{"compound": "Pmn21 Cu2CdSiS4(110) on P63mc ZnO(10-10)", "method": "r²SCAN+rVV10", "ideal work of separation (W_sep) [J/m²]": 0.66, "minimum interfacial distance [angstrom]": 1.85, "interface dipole potential [eV]": -0.19}
{"compound": "P3121 Te(10-10) on Cmc21 Al4CO4(010)", "method": "r²SCAN+rVV10", "ideal work of separation (W_sep) [J/m²]": 0.58, "minimum interfacial distance [angstrom]": 2.16, "interface dipole potential [eV]": -1.13}
{"compound": "P-3m1 Ti2O(0001) on P-3m1 Ge2Sb2Te5(0001)", "method": "r²SCAN+rVV10", "remark": "this method failed a lab check: work of separation", "ideal work of separation (W_sep) [J/m²]": 1.80}
{"compound": "Fm-3m LaMg3(110) on Fd-3m La2Zr2O7(110)", "method": "r²SCAN+rVV10", "remark": "this method failed a lab check: work of separation", "ideal work of separation (W_sep) [J/m²]": 0.96}
{"compound": "P63/mmc WS2(0001) on Pc Ag2ZnSiS4(010)", "method": "r²SCAN+rVV10", "ideal work of separation (W_sep) [J/m²]": 0.28, "minimum interfacial distance [angstrom]": 2.76, "interface dipole potential [eV]": -0.29}
{"compound": "Pnma GeS(100) on P63/mmc SrCuAs(0001)", "method": "r²SCAN+rVV10", "ideal work of separation (W_sep) [J/m²]": 0.81, "minimum interfacial distance [angstrom]": 3.17, "interface dipole potential [eV]": 1.63}
{"compound": "hexagonal WC(10-10) deposited on orthorhombic InGaN2(100) [wurtzite (11-20)]", "method": "r²SCAN+rVV10", "remark": "this method failed a lab check: work of separation", "ideal work of separation (W_sep) [J/m²]": 2.55}
{"compound": "Ag(111) on Hf-ended SrHfO3(010) (orthorhombic perovskite structure)", "method": "r²SCAN+rVV10", "remark": "this method failed a lab check: a work of adhesion's change between two substrates", "separation work [J/m²]": 0.92, "min(W_sep, 2γ_metal) [J/m²]": 0.92, "equilibrium contact angle [deg]": 105}
{"compound": "trigonal Te(10-10) deposited on monoclinic MgV2O6(001)", "method": "r²SCAN+rVV10", "ideal work of separation (W_sep) [J/m²]": 0.26, "minimum interfacial distance [angstrom]": 3.29, "interface dipole potential [eV]": -0.07}
{"compound": "spinel MgSc2S4(100) deposited on tetragonal Cu2CdSnS4(001)", "method": "r²SCAN+rVV10", "ideal work of separation (W_sep) [J/m²]": 0.65, "minimum interfacial distance [angstrom]": 2.26, "interface dipole potential [eV]": 0.48}
{"compound": "orthorhombic Ag3Sn(001) deposited on α-Ta(100)", "method": "r²SCAN+rVV10", "ideal work of separation (W_sep) [J/m²]": 3.04, "minimum interfacial distance [angstrom]": 2.80, "work function difference (film minus the substrate) [eV]": 0.44}
{"compound": "tetragonal CuAl2(110) deposited on cubic YSe(100)", "method": "r²SCAN+rVV10", "ideal work of separation (W_sep) [J/m²]": 1.60, "minimum interfacial distance [angstrom]": 2.67, "work function difference (film minus the substrate) [eV]": 1.77}
{"compound": "cubic BP(110) deposited on cubic Cu3NbSe4(110)", "method": "r²SCAN+rVV10", "ideal work of separation (W_sep) [J/m²]": 0.93, "minimum interfacial distance [angstrom]": 2.11, "interface dipole potential [eV]": 1.04}
{"compound": "hcp Lu(10-10) deposited on orthorhombic MoO3(100)", "method": "r²SCAN+rVV10", "remark": "this method failed a lab check: work of separation", "ideal work of separation (W_sep) [J/m²]": 6.19}
{"compound": "tetragonal CdGeAs2(110) deposited on tetragonal AgGaSe2(110)", "method": "r²SCAN+rVV10", "ideal work of adhesion [J/m²]": 1.15, "minimum distance across the interface [angstrom]": 2.41, "interface dipole energy [eV]": -0.24}
{"compound": "bcc Li(111) deposited on fluorite-type NiSi2(111)", "method": "r²SCAN+rVV10", "ideal work of separation (W_sep) [J/m²]": 2.21, "minimum interfacial distance [angstrom]": 2.43, "work function difference (film minus the substrate) [eV]": -1.77}
{"compound": "tetragonal TiAl3(112) deposited on rhombohedral LiNbO3(11-20)", "method": "r²SCAN+rVV10", "remark": "this method failed a lab check: work of separation", "ideal work of separation (W_sep) [J/m²]": 1.68}
{"compound": "tetragonal Sn(110) deposited on orthorhombic FeB(210)", "method": "r²SCAN+rVV10", "ideal work of separation (W_sep) [J/m²]": 1.73, "minimum interfacial distance [angstrom]": 2.45, "work function difference (film minus the substrate) [eV]": -0.52}
{"compound": "P63/mmc Hf(10-10) on I4/m Ga2Te5(100)", "method": "r²SCAN+rVV10", "remark": "this method failed a lab check: work of separation", "ideal work of separation (W_sep) [J/m²]": 2.76}
{"compound": "TiAl-terminated Ti3AlC(001)/CoAl(110) interface", "method": "r²SCAN+rVV10", "remark": "this method failed its lab check", "separation work [J/m²]": 3.48, "min(W_sep, 2γ_metal) [J/m²]": 3.48, "equilibrium contact angle [deg]": 72}
{"compound": "triclinic In4Sn3O12(001) deposited on tetragonal CdAs2(100)", "method": "r²SCAN+rVV10", "ideal work of separation (W_sep) [J/m²]": 1.03, "minimum interfacial distance [angstrom]": 1.89, "interface dipole potential [eV]": 1.11}
{"compound": "chalcopyrite ZnSnSb2(110) deposited on half-Heusler YPtSb(110)", "method": "r²SCAN+rVV10", "ideal work of separation (W_sep) [J/m²]": 1.64, "minimum interfacial distance [angstrom]": 2.73, "interface dipole potential [eV]": 0.66}
{"compound": "hexagonal MoTe2(0001) deposited on orthorhombic PtF4(010)", "method": "r²SCAN+rVV10", "ideal work of separation (W_sep) [J/m²]": 0.62, "minimum interfacial distance [angstrom]": 2.76, "interface dipole potential [eV]": -4.54}
{"compound": "tetragonal CuAlS2(103) deposited on monoclinic Y2MoO6(110)", "method": "r²SCAN+rVV10", "ideal work of separation (W_sep) [J/m²]": 1.15, "minimum interfacial distance [angstrom]": 1.80, "interface dipole potential [eV]": 0.49}